DFT results

When CF<sub>4</sub> adsorbed on the bare (0001) facet of Ti (molecular adsorbate, areal density 0.84 nm⁻²) is calculated with r²SCAN+rVV10 (remark: the program warned about an electronic state; the slab's magnetism is unchecked; the slab's magnetism is probably much exaggerated), the min. nonbonded d(F···Ti), F in adsorbate, Ti in surface is 3.57 Å and the largest Δd(C-F) on adsorption is 0.002 Å.